Computed values

β-Si3N4(0001) with 6.0 OH and 6.0 NH per nm², etch step (*N)SiF3 + HF(g) + NH3(g) → *NH + NH3(g) + SiF4(g) (HF breaking the last Si-N back bond, with NH3 as the proton's relay; once the site has reacted with 2 HF), 1.50 nm² cell by RPBE//r2SCAN+rVV10 (remark: r2SCAN+rVV10 missed its lab check on barriers; a higher saddle may lie on the way; the surface is metastable, as it has a lower form) => backward activation energy E$_a$,b (adsorbed products as reference) 1.88 eV
α-quartz SiO2(0001) with 9.7 geminal silanols per nm², etch step (*O)2Si(OH)2 + HCl(g) + H2O(g) → (*O)2SiCl(OH) + H2O(g) + H2O(g) (HCl replacing OH, with H2O as the proton's relay), 1.44 nm² cell by ωB97M-V//r2SCAN+rVV10 (remark: r2SCAN+rVV10 missed its lab check on barriers; a higher saddle may lie on the way; the saddle covers only a later part of the step; the saddle covers only part of the step) => transition-state energy relative to the adsorbed products 0.51 eV
O vacancy near the interface of La-doped HfO$_2$/SiO$_2$ on Si(001), 4.8 Å into the amorphous HfO2 from interface 2, the first interface of SiO2 with HfO2, total charge 0, reaction: the O vacancy + H2 → 2 H on its cations by r2SCAN (remark: one path at one site in one model; not checked against measurements) => reverse activation energy 2.30 eV